| Crystal | Method | Remark | Reaction enthalpy at 298 K [eV] |
|---|---|---|---|
| reaction MoF6(g) + 2 (CH3)3CNH2(g) → Mo(s) + 2 CH3C(CH2)CH3(g) + N2(g) + 6 HF(g) | ωB97M(2) with measured sublimation enthalpies | the same calculation in ωB97M-V missed its lab check | 2.12 |
| reaction 5/2 Zn(C2H5)2(g) + RuF5(g) → Ru(s) + 5/2 ZnF2(g) + 5/2 C2H4(g) + 5/2 C2H6(g) | ωB97M(2) with measured sublimation enthalpies | the same calculation in ωB97M-V missed its lab check | -6.40 |